Computed values

monoclinic HfO2 in P21/c, S on O's site next to Zr on Hf's site, in its lowest form at each charge by DFT (r2SCAN) (remark: not checked against measurements) → min eig(Pij), elastic dipole tensor, q = +2, EF − E_VBM = 0 (positive for expansion) 5.1 eV, elastic dipole tensor, middle principal component, q = +2, EF at VBM, positive if the defect expands the lattice 12.3 eV, most positive principal value of the elastic dipole tensor for charge state +2, Fermi level pinned at the VBM (positive for an expansive defect) 19.4 eV
zincblende GaP, Ru_Ga, ground-state configuration in each charge state by hybrid DFT (HSE06) (remark: not checked against measurements) → lowest principal elastic dipole moment at charge 0 (positive sign: defect expands the lattice) -4.9 eV, P2 (q = 0), elastic dipole tensor eigenvalue with P1 ≤ P2 ≤ P3 (positive for expansion) -4.5 eV, largest eigenvalue of the defect force-dipole tensor at charge 0 (positive when the defect expands the lattice) 1.9 eV
ZB GaAs, N_As–As_Ga, ground-state configuration in each charge state by DD-r²SCAN → lowest principal elastic dipole moment at charge 0 (positive sign: defect expands the lattice) -14.4 eV, P2 (q = 0), elastic dipole tensor eigenvalue with P1 ≤ P2 ≤ P3 (positive for expansion) -14.4 eV, largest eigenvalue of the defect force-dipole tensor at charge 0 (positive when the defect expands the lattice) 4.8 eV
4H-SiC, N_i–As_Si, ground-state configuration in each charge state by DFT (r2SCAN) (remark: not checked against measurements) → min eig(Pij), elastic dipole tensor, q = +1, EF − E_VBM = 0 (positive for expansion) 9.6 eV, elastic dipole tensor, middle principal component, q = +1, EF at VBM, positive if the defect expands the lattice 12.5 eV, most positive principal value of the elastic dipole tensor for charge state +1, Fermi level pinned at the VBM (positive for an expansive defect) 35.6 eV
alpha-quartz SiO2 in P3_221, No. 154, Au_Si, ground-state configuration in each charge state by DFT (r2SCAN) (remark: the supercell may bias an open shell's anisotropy; not checked against measurements) → min eig(Pij), elastic dipole tensor, q = +1, EF − E_VBM = 0 (positive for expansion) -0.4 eV, elastic dipole tensor, middle principal component, q = +1, EF at VBM, positive if the defect expands the lattice 3.5 eV, most positive principal value of the elastic dipole tensor for charge state +1, Fermi level pinned at the VBM (positive for an expansive defect) 12.5 eV
fluorite CaF2, F_i–V_Ca, ground-state configuration in each charge state by hybrid DFT (HSE06) (remark: the supercell may bias an open shell's anisotropy; not checked against measurements) → lowest principal elastic dipole moment at charge 0 (positive sign: defect expands the lattice) 3.1 eV, P2 (q = 0), elastic dipole tensor eigenvalue with P1 ≤ P2 ≤ P3 (positive for expansion) 7.9 eV, largest eigenvalue of the defect force-dipole tensor at charge 0 (positive when the defect expands the lattice) 9.1 eV
theta-Al2O3 in C2/m, No. 12, Au_i, at the energy minimum of the migration path by DFT (r2SCAN) (remark: a rival form or path lies close; not checked against measurements) → min eig(Pij), elastic dipole tensor, q = +1, EF − E_VBM = 0 (positive for expansion) 18.2 eV, elastic dipole tensor, middle principal component, q = +1, EF at VBM, positive if the defect expands the lattice 25.5 eV, most positive principal value of the elastic dipole tensor for charge state +1, Fermi level pinned at the VBM (positive for an expansive defect) 32.3 eV
rhombohedral LaAlO3 in R-3c, F on O's site next to a vacancy of O, in the lowest form on its migration path by DFT-PBEsol (remark: rough, as the host's stress is far from linear; a rival form or path lies close; the pair may not be bound; not checked against measurements) → min eig(Pij), elastic dipole tensor, q = +1, EF − E_VBM = 0 (positive for expansion) -4.4 eV, elastic dipole tensor, middle principal component, q = +1, EF at VBM, positive if the defect expands the lattice 1.3 eV, most positive principal value of the elastic dipole tensor for charge state +1, Fermi level pinned at the VBM (positive for an expansive defect) 1.5 eV
monoclinic Ga2O3, O_i–Hf_Ga, ground-state configuration in each charge state by DD-r²SCAN (remark: not checked against measurements) → min eig(Pij), elastic dipole tensor, q = +1, EF − E_VBM = 0 (positive for expansion) 14.9 eV, elastic dipole tensor, middle principal component, q = +1, EF at VBM, positive if the defect expands the lattice 18.8 eV, most positive principal value of the elastic dipole tensor for charge state +1, Fermi level pinned at the VBM (positive for an expansive defect) 22.1 eV
diamond cubic Si in Fd-3m, No. 227, Te_Si–Te_Si, ground-state configuration in each charge state by DD-r²SCAN → min eig(Pij), elastic dipole tensor, q = +1, EF − E_VBM = 0 (positive for expansion) 13.9 eV, elastic dipole tensor, middle principal component, q = +1, EF at VBM, positive if the defect expands the lattice 13.9 eV, most positive principal value of the elastic dipole tensor for charge state +1, Fermi level pinned at the VBM (positive for an expansive defect) 18.4 eV
c-BN, Cr_i, at the energy minimum of the migration path by DFT (r2SCAN) (remark: not checked against measurements) → min eig(Pij), elastic dipole tensor, q = +2, EF − E_VBM = 0 (positive for expansion) 22.6 eV, elastic dipole tensor, middle principal component, q = +2, EF at VBM, positive if the defect expands the lattice 36.9 eV, most positive principal value of the elastic dipole tensor for charge state +2, Fermi level pinned at the VBM (positive for an expansive defect) 66.9 eV
wurtzite GaN in P6_3mc, No. 186, Mg_Ga–As_N, ground-state configuration in each charge state by DD-r²SCAN (remark: the pair may not be bound; not checked against measurements) → min eig(Pij), elastic dipole tensor, q = -1, EF − E_VBM = 0 (positive for expansion) 23.6 eV, elastic dipole tensor, middle principal component, q = -1, EF at VBM, positive if the defect expands the lattice 25.3 eV, most positive principal value of the elastic dipole tensor for charge state -1, Fermi level pinned at the VBM (positive for an expansive defect) 25.3 eV